At the DFT (r2SCAN) level, RuNiCu [P3m1, #156] shows a lattice constant a of 2.589 Å and a lattice constant c of 6.221 Å.
According to DFT (r2SCAN), Ca3AuSn3Ge2 [P31m, #157] has a lattice constant a of 7.587 Å and a lattice constant c of 4.453 Å.
According to DFT (r2SCAN), a Cl dopant on a Se site (next to 2 Cd and 2 Hg) in ordered Mg0.25Cd0.5Hg0.25Se [Pmm2, #25] (1/16 substitution) has a lattice constant a of 4.338 Å, a lattice constant b of 8.623 Å, a lattice constant c of 6.154 Å, a mean distance from the doped site to its 4 nearest neighbours of 2.901 Å and a change in volume per atom of 1.448 %.
At the DFT (r2SCAN) level, PtSi3As2 [P1, #1] shows a lattice constant a of 4.979 Å, a lattice constant b of 5.673 Å and a lattice constant c of 8.337 Å.
According to DFT (r2SCAN), AuAg2In2 [Fmm2, #42] has a lattice constant a of 5.205 Å, a lattice constant b of 5.231 Å, a lattice constant c of 14.71 Å, a density of 10.65 g/cm³, a mean distance to the nearest neighbour of 2.820 Å and a mean distance from In to its 10 nearest neighbours of 3.031 Å.
According to DFT (r2SCAN), a Rh dopant on a Zn site in chalcopyrite zinc tin arsenide [I-42d, #122] (1/8 substitution) has a lattice constant a of 5.902 Å, a lattice constant c of 11.62 Å, a mean distance from the doped site to its 4 nearest neighbours of 2.360 Å and a change in volume per atom of 0.055 %.
At the DFT (r2SCAN) level, a Mg dopant on a Zn site in Ba2CoZnN [P4/mmm, #123] (1/6 substitution) shows a lattice constant a of 5.821 Å, a lattice constant c of 3.525 Å, a mean distance from the doped site to its 10 nearest neighbours of 3.464 Å and a change in volume per atom of 0.944 %.
At the DFT-PBEsol level, Pb3STe2 [C2/m, #12] shows a lattice constant a of 7.666 Å, a lattice constant b of 4.426 Å, a lattice constant c of 10.83 Å, a density of 8.214 g/cm³, a mean distance to the nearest neighbour of 3.094 Å and a mean distance from Te to its 6 nearest neighbours of 3.203 Å.